Calculated properties

Within r²SCAN+U, CrNbO$_4$ in C2/m is found to have a formation energy of -2.72 eV atom⁻¹.
Within r2SCAN meta-GGA, Ru$_2$Ir in Cmcm is found to have a formation energy of -0.06 eV atom⁻¹.
Within r2SCAN meta-GGA, LaNi$_2$ZnAl$_4$ in Immm is found to have a formation energy of -0.57 eV atom⁻¹.
Within r2SCAN meta-GGA, SrNi$_2$Rh$_3$ in P6/mmm is found to have a formation energy of -0.08 eV atom⁻¹.
Within r2SCAN meta-GGA, Ca3Pt4Ga4 in I-43m is found to have a formation energy of -0.92 eV atom⁻¹.
Within r2SCAN meta-GGA, MnTh$_3$N$_6$ in Cmc2$_1$ is found to have a formation energy of -1.42 eV atom⁻¹.
Sc$_2$Pt$_4$GeSi in Amm2 was studied in r2SCAN meta-GGA, where its formation energy equals -1.13 eV atom⁻¹.
La$_3$Zn$_3$Al in C2/m was studied in r2SCAN meta-GGA, where its formation energy equals -0.37 eV atom⁻¹.